1. AgCoO$_{2}$ (silver cobaltite) (P6$_{3}$/mmc, #194), (21$\bar{3}$0) face, without spin polarization: r²SCAN+U+rVV10 surface energy 1.91 J/m²
2. SnBe$_{2}$SiAs$_{4}$ (P222$_{1}$, #17): r²SCAN+rVV10 average volume per atom 20.4 Å3/atom
3. CuNa$_{2}$SbS$_{4}$ (I$\bar{4}$, #82), (001) face: r²SCAN surface energy 0.35 J/m²
4. K2Sr14Ge3Te9 (R3), neutral Te vacancy: r²SCAN+rVV10 total magnetic moment change ΔM upon vacancy formation 0.00 Bohr magnetons
5. RbIn(CO$_{3}$)(OH)$_{2}$ (Cmcm, #63): r²SCAN+rVV10 formation energy -1.64 eV per atom
6. Sn$_{4}$Ga$_{3}$CdCsTe$_{4}$ (P$\bar{3}$m1, #164): HSE06 calculated minimum direct band gap 0.09 eV
7. AlSiTe (R$\bar{3}$m, #166): an optimally tuned hybrid with spin-orbit coupling calculated E$_{gap}$ 1.63 eV
8. YZrRe2Os2 (Cmc21), (110) surface: r²SCAN surface energy 2.51 J/m²
9. PdCd$_{15}$Te$_{15}$ (Pmn2$_{1}$, #31): r²SCAN bulk modulus K 41 GPa
10. CsGa$_{4}$O$_{4}$H$_{3}$F$_{8}$ (Pm, #6): r²SCAN single-particle level of the hole polaron measured from the VBM 3.56 eV, hole self-trapping energy 1.75 eV
11. NbKTe$_{2}$ (P31m, #157): HSE06 calculated minimum direct band gap 1.10 eV, calculated band gap with SOC 0.86 eV
12. Ga2Mo3O12 (R-3): r²SCAN average volume per atom 16.4 Å3/atom
13. Ni4Si (I4/m): r²SCAN rms group velocity of electrons at the Fermi energy 3.06 10⁵ m/s, ω$_{p}$,a 4.65 eV, b-axis plasma frequency 4.65 eV, plasma frequency along the c axis 4.14 eV
14. Ir$_{2}$SrAs$_{2}$ (P3$_{2}$21, #154), temperature: 300: r²SCAN+rVV10 c-axis lattice thermal conductivity at 300 K from the Boltzmann transport equation with r2SCAN 4.13 W/m·K
15. Sr$_{3}$SbBr$_{3}$ (Pm$\bar{3}$m, #221): r²SCAN ρ$_{calc}$ 3.90 g cm⁻³, energy above the convex hull of competing phases -6 meV atom⁻¹, cohesive energy of the solid 3.74 eV per atom
16. KBa$_{5}$BiZn$_{3}$Ge$_{5}$O$_{21}$ (P2$_{1}$, #4): r²SCAN shear modulus G 28 GPa, Young's modulus 73 GPa